First-principles data

Q: What does DFT (PBEsol) give for the band of the umbrella of SiH3 bonded to Si (one mode per cell) at the reacting site after the step Si2H6(g) → Si2H5* + H* (at two bonded surface atoms (bare Ge and bare Ge)) on otherwise H-covered Si(110) (1.3 nm² cell) (remark: the product may have lower forms)?
A: The harmonic frequency ω is 810 1/cm.